Task: estimate the a dielectric-dependent hybrid + spin-orbit coupling result for the BaHf$_{0.5}$Ti$_{0.5}$O$_3$/La$_{0.5}$Y$_{0.5}$ScO$_3$ interface, coherently strained to (001)-oriented BaHf$_{0.5}$Ti$_{0.5}$O$_3$ (remark: this method failed a lab check: barrier for electrons).
Answer: conduction band discontinuity ΔE$_c$ (positive if higher in the second layer) 1.944 eV

Task: estimate the HSE06 + spin-orbit coupling result for the Al$_{0.0625}$Ga$_{0.9375}$As$_{0.8125}$P$_{0.1875}$/GaAs interface, coherently strained to (001)-oriented GaAs.
Answer: conduction band discontinuity ΔE$_c$ (positive if higher in the second layer) -0.129 eV, valence band discontinuity ΔE$_v$ (positive if higher in the first layer) -0.092 eV, calculated bandgap of the first layer 1.525 eV and calculated bandgap of the second layer 1.304 eV

Q: What does a dielectric-dependent hybrid + spin-orbit coupling give for the CaSnO$_3$/SrSnO$_3$ interface, coherently strained to (001)-oriented NdScO$_3$ (remark: this method failed a lab check: barrier for electrons)?
A: The conduction band discontinuity ΔE$_c$ (positive if higher in the second layer) is -0.236 eV.

Q: What does HSE06 + spin-orbit coupling give for the CdSTe (12.5% Te)/MgSSe (56.25% Se) interface, coherently strained to (001)-oriented InP?
A: The conduction band discontinuity ΔE$_c$ (positive if higher in the second layer) is 1.293 eV, the valence band discontinuity ΔE$_v$ (positive if higher in the first layer) is 0.810 eV, the calculated bandgap of the first layer is 1.626 eV and the calculated bandgap of the second layer is 3.729 eV.

Q: What does HSE06 + spin-orbit coupling give for the AlGaN (25% Al)/InAlN (12.5% In) interface, coherently strained to (0001)-oriented ZnO?
A: The conduction band discontinuity ΔE$_c$ (positive if higher in the second layer) is 0.397 eV, the calculated bandgap of the first layer is 3.445 eV and the calculated bandgap of the second layer is 4.152 eV.

Task: estimate the HSE06 + spin-orbit coupling result for Al0.9375Ga0.0625N/GaN on GaN(0001).
Answer: conduction band discontinuity ΔE$_c$ (positive if higher in the second layer) -1.214 eV, calculated bandgap of the first layer 4.930 eV and calculated bandgap of the second layer 3.223 eV

Q: What does HSE06 + spin-orbit coupling give for the AlAsSb (37.5% Sb)/InGaAs (43.75% In) interface, coherently strained to (001)-oriented InP?
A: The conduction band discontinuity ΔE$_c$ (positive if higher in the second layer) is -0.776 eV, the valence band discontinuity ΔE$_v$ (positive if higher in the first layer) is -0.119 eV, the calculated bandgap of the first layer is 1.523 eV and the calculated bandgap of the second layer is 0.627 eV.

Task: estimate the HSE06 + spin-orbit coupling result for Zn0.3125Mg0.6875S0.9375Te0.0625/Hg0.0625Mg0.9375S0.9375Te0.0625 on GaAs(001).
Answer: conduction band discontinuity ΔE$_c$ (positive if higher in the second layer) -0.349 eV, valence band discontinuity ΔE$_v$ (positive if higher in the first layer) 0.155 eV, calculated bandgap of the first layer 3.323 eV and calculated bandgap of the second layer 3.129 eV